Compound; Space group; Method; Result
PbGe₃Se₄; No. 8; DFT (PBEsol); volume 23.6 Å³ per atom
Ca₃Ag₃PSb₂; No. 174; PET-OMat-S (machine-learned potential); energy of formation -0.70 eV per atom